Simulation summary

Within PBEsol on r2SCAN geometries, Au diffusion via vacancies in IrSi in Pnma (on Si's site, paired with a vacancy of Si, axes b < a < c) (remark: not checked against measurements; activation energies built on it missed their lab check) is found to have a migration energy along [010] of 1.03 eV, an upper bound on the migration barrier for three-dimensional diffusion of 2.25 eV and a highest saddle-point energy for solute jumps, relative to the most stable solute–vacancy pair of 0.30 eV. N on O's site next to Zr on La's site in hexagonal La2O3 in P-3m1 (charge +3, spin 1/2, on the O site with 4 La at a mean 2.39 Å, about C1 symmetry, nucleus: O with 1 N at 1.36 Å and 5 La at 2.61 to 2.94 Å, 1.36 Å from the atom with the most spin) was studied in HSE06 hybrid DFT, where its integrated p spin density inside the atomic PAW sphere equals 0.178 electrons. Pd on Zr's site in monoclinic ZrO2 in P21/c (net spin 2 μB at charge +2 and 1 μB at charge +1, in a metastable form at charge +2) was studied in HISS (remark: the same atoms are lower as another defect), where its mass-weighted structural difference ΔQ = (Σ m_i ΔR_i²)^½ between charge states +2 and +1 equals 2.77 amu^½ Å and its maximum atomic displacement between charge states +2 and +1 equals 0.17 Å. Within RPBE + transition-state theory with a kT/h prefactor, a Si dangling bond (backed by three Si, a centre of the Pb family) near the interface of SiO2 on fully strained Si0.75Ge0.25(110) (a_∥ = a_Si) (0.9 Å into the Si0.75Ge0.25 from interface 1, total charge 0, reaction: Si-H + H2O → Si-OH + H2) (remark: one path at one site in one model; not checked against measurements) is found to have a base-10 logarithm of the zero-point-corrected forward rate in s⁻¹ at 125 °C of -4.1, a base-10 logarithm of the zero-point-corrected forward rate in s⁻¹ at 400 °C of 3.1, a log10(k_reverse [s⁻¹]) at 125 °C, incl. ZPE of -10.5 and a log10(k_reverse [s⁻¹]) at 400 °C, incl. ZPE of -0.7. Within LAK on r2SCAN geometries, a Zn atom (bonded to 4 O; 2.99 Å from the defect) at interstitial H (charge -1; as a hydroxyl; nearest metals Zn at 2.6 Å, Zn at 2.6 Å, Zn at 2.6 Å, Ga at 2.6 Å and Zn at 2.8 Å) in amorphous mixed oxide of indium, gallium and zinc in the atomic proportions 1:3:6 (remark: such values missed their lab check; a learned potential made the glass; it may ionize in a larger cell; metals trap two of the electrons, and in HSE06 such forms are almost never as stable as charge +1; includes a lasting rearrangement of the glass) is found to have a C_Q (e²qQ/h) of ⁶⁷Zn of 23.7 MHz. The reaction O-H* + WF6 → O-WF5* + HF (first ligand exchange) on hydroxylated bixbyite Y2O3(111) surface with a bridging OH density of 3.1 nm⁻² (1.94 nm² cell) was studied in transition-state theory on ωB97M-V//r2SCAN+rVV10 (remark: r2SCAN+rVV10 missed its lab check on barriers; a higher saddle may lie on the way; a more strongly bound state lies off this path; other bonds change too), where its log10[k(100 °C)/s⁻¹], starting from the adsorbed state equals -10.2, its log10[k(200 °C)/s⁻¹], starting from the adsorbed state equals -5.4, its log10[k(300 °C)/s⁻¹], starting from the adsorbed state equals -2.2 and its log10[k(400 °C)/s⁻¹], starting from the adsorbed state equals -0.1. Within optB88-vdW//rev-vdW-DF2, CO2* → CO* + O* on Ir(211) precovered with 9.1 O/nm² (1.09 nm² cell) (remark: the same calculation in rev-vdW-DF2 missed its lab check on clean surfaces' barriers; the layer rearranges into a higher form than its reference, and a lower one may exist; the layer has a lower arrangement that the search missed; the search may have missed a lower arrangement of the layer) is found to have a transition-state energy relative to the separately adsorbed products of 0.85 eV. the gas-phase abstraction step [Ir(EtCp)(CO)2] + OH → [Ir(cyclo[C(CHCH3)CHCHCHCH])(CO)2] + H2O was studied in r2SCAN-D4//ωB97X-D3(BJ) (remark: the same calculation in ωB97M-V missed its lab check on activation energies), where its activation enthalpy at 298 K relative to the separated reactants on the doublet surface equals -45.0 kJ mol⁻¹. Within HSE06 + transition-state theory with r2SCAN prefactors, H interstitial in 3:1:2 (In:Al:Zn) amorphous In-Al-Zn oxide (154-atom sample no. 6) (remark: a learned potential made the glass; the activation energy is too high, to judge by measurements on In-Ga-Zn oxides) is found to have an effective activation energy of defect diffusion, charge state +1, 100 to 400 °C of 1.00 eV and a common logarithm of the pre-exponential diffusion constant D₀ in cm² s⁻¹, charge state +1, 100 to 400 °C of -1.9. An O atom (bonded to 1 Ga and 3 Zn; 3.07 Å from the defect) at interstitial H (charge -1; as H on metal; nearest metals Zn at 1.7 Å, In at 2.0 Å, In at 2.8 Å, Zn at 3.1 Å and Ga at 3.4 Å) in amorphous mixed oxide of indium, gallium and zinc in the atomic proportions 1:1:2 was studied in r2SCAN meta-GGA (remark: not checked against measurements; a learned potential made the glass; usually not the lowest form at this charge; without the cell's charged background, about 0.2 eV higher per unit of positive charge; with the core hole its sign may differ), where its initial-state O 1s core-level shift (CLS) from the mean O binding energy in the defect-free film equals 0.19 eV and its initial-state O 1s core-level shift (CLS) from the same atom's binding energy in the pristine structure equals -0.20 eV. Within RPBE on rescaled r2SCAN geometries, an unsupported (110) film with a thickness of 2.2 nm, made of Os2Al3 in I4/mmm (10 atomic layers, 300 K, current along [1-10]) (remark: not checked against measurements) is found to have a Sharvin conductance per width G_Sh/W at a Fermi-level offset of -0.2 eV of 17.0 G₀/nm, a Sharvin conductance per width G_Sh/W at a Fermi-level offset of -0.1 eV of 15.7 G₀/nm, a Sharvin conductance per width G_Sh/W at a Fermi-level offset of +0.1 eV of 11.0 G₀/nm and a Sharvin conductance per width G_Sh/W at a Fermi-level offset of +0.2 eV of 9.73 G₀/nm. Within r2SCAN+rVV10, the reaction Ge2H6(g) → Ge2H5* + H* (dissociative adsorption) at facing atoms of two dimer rows (bare Si and bare Si) on bare Si(001)-2×1 (2.36 nm² cell) (remark: this method missed its lab check on barriers; a state with two lone dangling bonds may have a lower, spin-polarized form; no saddle was found; the barrier from the intact adsorbed state is unknown) is found to have an activation energy measured from the first image of the path of 0.00 eV. NiCl2 adsorbed on Ni(111) was studied in detailed balance with unit sticking on rev-vdW-DF2 (remark: this method missed its lab check on binding energies), where its log10(k_des/s⁻¹) at 200 °C equals -16.5, its log10(k_des/s⁻¹) at 300 °C equals -10.7 and its log10(k_des/s⁻¹) at 400 °C equals -6.7. Within HSE06 hybrid DFT, the (N_O–Y_Ge) defect complex in quartz-type GeO2 (charge 0, spin 1, about C1 symmetry, nucleus: O with 1 Ge at 1.70 Å and 1 Y at 2.08 Å, 2.91 Å from the atom with the most spin) is found to have a ¹⁷O isotropic hyperfine coupling constant of -4.15 MHz, an A_dip(¹⁷O) (A∥ = A_iso + 2A_dip) of -1.98 MHz, an e²qQ/h for ¹⁷O of -6.04 MHz, a quadrupole asymmetry parameter of 0.12, a net spin within the atom's Voronoi cell of 0.021 electrons and a local s-channel spin population (PAW-sphere projection) of 0.001 electrons. Within CCSD(T)//ωB97X-D3(BJ), the exchange reaction TiF4(g) + GeH4(g) → TiHF3(g) + GeH3F(g) (remark: not checked against measurements; the saddle lies below the separated products; its basis overbinds saddles with such heavy atoms, so the barrier is probably too low) is found to have an enthalpy of the singlet transition state relative to the separated reactants at 298 K of 137.4 kJ mol⁻¹. Within HISS + transition-state theory with r2SCAN prefactors, H interstitial in 3:1:2 (In:Hf:Zn) amorphous In-Hf-Zn oxide (145-atom sample no. 1) (remark: a learned potential made the glass; the activation energy is too high, to judge by measurements on In-Ga-Zn oxides) is found to have an effective activation energy of defect diffusion, charge state +1, 100 to 400 °C of 1.06 eV and a common logarithm of the pre-exponential diffusion constant D₀ in cm² s⁻¹, charge state +1, 100 to 400 °C of -2.9.